First-principles data

Compound	Case	Method	Remark	Result
borosilicate glass with four B to 15 Si (modelled as Si30B8O72)	one HF molecule, at one cell's bottleneck, in a ring of 6 Si, 1 B and 7 O atoms, centred 2.13 Å from the nearest atom of the undisturbed glass, closest contact H to O 1.59 Å, at the transition state	r2SCAN+rVV10	the glass is a bond-switching model; one of the path's saddles is unconfirmed, so the barrier may be too low	Bader charge of the molecule -0.05 e; bond length in the molecule 0.952 Å; largest displacement of an atom of the glass 0.50 Å; strain energy of the glass 0.30 eV
F-doped silicon oxide (SiOF) with 7 at.% F (amorphous Si36F8O68 model)	one NH3 molecule, at one cell's bottleneck, in a ring of 10 Si and 10 O atoms, centred 2.28 Å from the nearest atom of the undisturbed glass, closest contact H to O 2.07 Å, at the transition state	r2SCAN+rVV10	the glass is a bond-switching model	Bader charge of the molecule 0.04 e; longest bond length in the molecule 1.021 Å; largest displacement of an atom of the glass 0.39 Å; strain energy of the glass 0.39 eV
amorphous-phase Y2Si2O7	one H2 molecule, at one cell's bottleneck, in a ring of 3 Y, 1 Si and 4 O atoms, centred 1.6 Å from the nearest atom of the undisturbed glass, closest contact H to O 1.75 Å, at the transition state	r2SCAN+rVV10	a learned potential made the glass; a lower path may be missing	Bader charge of the molecule -0.04 e; bond length in the molecule 0.748 Å; largest displacement of an atom of the glass 0.67 Å; strain energy of the glass 0.66 eV
amorphous-phase GeSe2	one H2O molecule, at one cell's lowest site, centred 2.76 Å from the nearest atom of the undisturbed glass, closest contact H to Se 2.35 Å, at rest	r2SCAN+rVV10	a learned potential made the glass	Bader charge of the molecule -0.07 e; longest bond length in the molecule 0.983 Å; largest displacement of an atom of the glass 0.22 Å; strain energy of the glass 0.08 eV
OSG (SiCOH) with one methyl group per Si atom (modeled as Si22C22O33H66)	one NO molecule, at one cell's lowest site, centred 2.72 Å from the nearest atom of the undisturbed glass, closest contact O to H 2.57 Å, at rest	r2SCAN+rVV10	the glass is a bond-switching model; the search can miss sites where the gas takes an electron or reacts	Bader charge of the molecule -0.03 e; share of the free molecule's spin that stays on it 0.99; bond length in the molecule 1.167 Å; largest displacement of an atom of the glass 0.35 Å; strain energy of the glass 0.02 eV
amorphous-phase MgSiO3	one N2 molecule, at one cell's lowest site, centred 2.6 Å from the nearest atom of the undisturbed glass, closest contact N to Mg 2.19 Å, at rest	r2SCAN+rVV10	a learned potential made the glass; bonds of the glass change	Bader charge of the molecule -0.07 e; bond length in the molecule 1.112 Å; largest displacement of an atom of the glass 0.69 Å; strain energy of the glass 0.17 eV
amorphous WO3	one H2 molecule, at one cell's bottleneck, centred 3.45 Å from the nearest atom of the undisturbed glass, closest contact H to O 3.09 Å, at the transition state	r2SCAN+rVV10	a learned potential made the glass; its cells are open ones, with large voids; the top is approximate, as no saddle converged	Bader charge of the molecule 0.01 e; bond length in the molecule 0.743 Å; largest displacement of an atom of the glass 0.03 Å; strain energy of the glass 0.00 eV
amorphous Y2O3	one triplet O2 molecule, at one cell's bottleneck, centred 1.78 Å from the nearest atom of the undisturbed glass, closest contact O to O 2.12 Å, at the transition state	r2SCAN+rVV10	a learned potential made the glass; bonds of the glass change; the search can miss sites where the gas takes an electron or reacts; for the intact gas, which may also react with the glass; the gas reacts beyond the saddle; the gas is partly an ion, which semilocal DFT favours; some of the gas's spin passes to the glass; a lower path may be missing; the top is approximate, as no saddle converged	Bader charge of the molecule -0.95 e; share of the free molecule's spin that stays on it 0.47; bond length in the molecule 1.380 Å; largest displacement of an atom of the glass 1.22 Å; strain energy of the glass 2.63 eV
amorphous GeO2	one HF molecule, at one cell's lowest site, centred 2.44 Å from the nearest atom of the undisturbed glass, closest contact H to O 1.61 Å, at rest	r2SCAN+rVV10	a learned potential made the glass	Bader charge of the molecule -0.03 e; bond length in the molecule 0.970 Å; largest displacement of an atom of the glass 0.23 Å; strain energy of the glass 0.21 eV